We ran one-shot HSE06 on r2SCAN+rVV10 orbitals and geometries on an isolated slab with 3 metal-atom layers built from bulk ferroelectric Pca21 ZrO2 in the (001) orientation (polar c axis, OH⁻ groups added to the positive face and H⁺ ions to the negative face, 1 of each per 27 Å² surface cell) (remark: not checked against measurements; the bare film is only metastable) and found that its total-energy change per pair of compensating surface charges, relative to the bare film, with H2O consumed (negative if favored) is -3.021 eV. When an isolated slab with 8 metal-atom layers built from bulk ferroelectric Pca21 Hf0.5Zr0.5O2 in the (101) orientation (polar axis c, Hf and Zr in alternate planes, with 1 × (3 O replaced by 2 N) on each face per 37 Å² cell, faces named by its polarization as cut) is calculated with r2SCAN+rVV10 (remark: not checked against measurements; the film left that phase as it relaxed, and what it became depends on the search; the bare film is only metastable), the E_sub per 2 N replacing 3 O (bare film reference, NH3 source, H2O by-product, negative if favorable) is 4.206 eV.